First-principles data

crystal  space group  system  method  remark  result
Ir2PdZn4  I4/mmm  -  r2SCAN  -  Fermi-level density of states g(E_F) in the presence of SOC 0.20 per eV per atom
monoclinic Zn₈Au₃Ba₃  #12  -  r2SCAN  -  ⟨V_Bader⟩(Ba) 26.4 Å³; ⟨V_Bader⟩(Au) 28.4 Å³; ⟨V_Bader⟩(Zn) 19.5 Å³
Nb6WMo5  Immm  -  r2SCAN  -  interband ε_2 at 0.5 eV 51; interband ε_2 at 0.75 eV 32; interband ε_2 at 1 eV 27; interband ε_2 at 1.25 eV 28; interband ε_2 at 1.5 eV 28; interband ε_2 at 2 eV 19
tetragonal PtNi₃La₂As₄  #115  -  r2SCAN  -  ΔH_f -0.9 eV atom⁻¹
monoclinic HfHg₃S₂Cl₆  #14  -  r2SCAN+rVV10  -  hole mass 4° off the a-axis 1.7 m0; hole effective mass along the b axis 4.6 m0; m* of holes at 4° from the normal to (001) 8.4 m0
orthorhombic Mo₁₃Ti₃  #38  -  r2SCAN  -  ΔH_f -0.1 eV atom⁻¹
monoclinic Sn₂Cu₂Eu  #12  -  r2SCAN  metallic, and in good metals electrons carry most of the heat  bulk/shear modulus ratio 1.99; longitudinal speed of sound 3.82 km s⁻¹; v_t 2.10 km s⁻¹; average sound speed v_avg 2.34 km s⁻¹; Debye temperature T_D 250 K; glass limit of κ_lat 0.58 W/(m K)
monoclinic strontium fluoroberyllate (SrBeF₄)  #14  -  r2SCAN + spin-orbit coupling  -  valence-band spin splitting 0.00 meV; valence-band spin-splitting coefficient α 0.00 eV Å; conduction-electron spin splitting 0.00 meV; conduction band spin splitting parameter α_c 0.00 eV Å
orthorhombic Al₂GaIrSc₃Ge₂  #38  -  r2SCAN  -  atomic volume 17 A^3/atom
ScZnGa  Imm2  -  r2SCAN  -  magnetization M 0.1 μ_B/atom
orthorhombic WSF₄  #29  -  r2SCAN+U+rVV10  -  per-atom electron population of the occupied W(5d) states 3.3; normalized first moment of the occupied W 5d projected density of states about the VBM -4.24 eV; per-atom electron population of the occupied S(3p) states 4.2; normalized first moment of the occupied S 3p projected density of states about the VBM -0.94 eV; per-atom electron population of the occupied F(2p) states 5.5; normalized first moment of the occupied F 2p projected density of states about the VBM -4.06 eV
tetragonal Sn₂AgSc  #123  119Sn Mössbauer spectroscopy  r2SCAN  -  Sn isomer shift δ (vs. CaSnO₃ or SnO₂) 2.21 mm/s; Sn Mössbauer ΔE_Q -1.59 mm/s; principal EFG component V_zz at the Sn site 18.3 ×10²¹ V/m²; (V_xx − V_yy)/V_zz at the Sn site 0.53
cubic Mg₄YCa  #216  -  r2SCAN  metallic, and in good metals electrons carry most of the heat  bulk/shear modulus ratio 1.54; longitudinal speed of sound 5.53 km s⁻¹; v_t 3.26 km s⁻¹; average sound speed v_avg 3.61 km s⁻¹; Debye temperature T_D 359 K; glass limit of κ_lat 0.75 W/(m K)
orthorhombic gallium monoxide (GaO)  #44  -  HSE06  -  theoretical band gap 2.8 eV
orthorhombic BiSbS₃  #62  -  r2SCAN+rVV10 shifted to the HSE06 gap  -  refractive index in the long-wavelength limit 3.41; high-frequency dielectric constant 11.7; RI at 589 nm 4.19; birefringence in the long-wavelength limit 0.375; birefringence at 589 nm 0.556; direct optical absorption onset E_onset at 1 μm⁻¹ 1.94 eV
rhombohedral Sn₄SbP₂  #166  -  r2SCAN+rVV10  -  Sn 5s PDOS at E_F (states/eV/Sn atom) 0.082; Sn 5p PDOS at E_F (states/eV/Sn atom) 0.16; Sb 5s PDOS at E_F (states/eV/Sb atom) 0.010; Sb 5p PDOS at E_F (states/eV/Sb atom) 0.33; P 3p PDOS at E_F (states/eV/P atom) 0.19
trigonal CrGdTeO₆  #163  -  r2SCAN+U  -  O quadrupolar coupling magnitude 5.99 MHz; highest ν_NQR(O) 1.67 MHz
rhombohedral MgBa₂C₆O₆N₆  #148  -  r2SCAN  -  O quadrupolar coupling magnitude 7.68 MHz; highest ν_NQR(O) 2.05 MHz; principal EFG component V_zz at the N site -5.78 ×10²¹ V/m²; (V_xx − V_yy)/V_zz at the N site 0.80; N quadrupolar coupling magnitude 2.85 MHz; highest ν_NQR(N) 2.71 MHz
Cu4(PO4)3  P-1  -  r2SCAN shifted to the HSE06 gap  -  refractive index n for 589 nm light polarised almost normal to the a–b plane 1.69; 589 nm refractive index along an indicatrix axis inclined at 24° to b 2.35; real part of the refractive index at 589 nm with the electric field 25° off the a axis 2.26
monoclinic GaLa₄Te₃  #13  -  r2SCAN+rVV10  -  theoretical band gap 0.0 eV
rhombohedral PtIr₃La₈Te₄  #166  -  r2SCAN+rVV10  -  ⟨V_Bader⟩(La) 22.8 Å³; ⟨V_Bader⟩(Ir) 33.3 Å³; ⟨V_Bader⟩(Pt) 33.6 Å³; ⟨V_Bader⟩(Te) 41.4 Å³
monoclinic potassium hexabromoniobate(IV) (K₂NbBr₆)  #14  -  r2SCAN+rVV10  -  average Bader charge of K 0.86 e; average Bader charge of Nb 1.97 e; average Bader charge of Br -0.62 e
tetragonal VTiBa₂O₆  #139  -  r2SCAN+U shifted to the HSE06 gap  -  refractive index in the long-wavelength limit 2.32; high-frequency dielectric constant 5.38; RI at 589 nm 2.43; birefringence in the long-wavelength limit 0.071; birefringence at 589 nm 0.090; direct optical absorption onset E_onset at 1 μm⁻¹ 3.20 eV
Zr6PtSn2  P-62m  -  r2SCAN  metallic, and in good metals electrons carry most of the heat  bulk/shear modulus ratio 2.13; longitudinal speed of sound 4.88 km s⁻¹; v_t 2.62 km s⁻¹; average sound speed v_avg 2.93 km s⁻¹; Debye temperature T_D 310 K; glass limit of κ_lat 0.71 W/(m K)